{"formula": "gaseous trichlorooxovanadium (VOCl3)", "case": "V atom (bonded to O and 3 Cl), isolated molecule", "xc": "r²SCAN+rVV10", "d_V-O [angstrom]": 1.56, "min. V-Cl bond distance [angstrom]": 2.13, "longest V–Cl bond length [angstrom]": 2.14}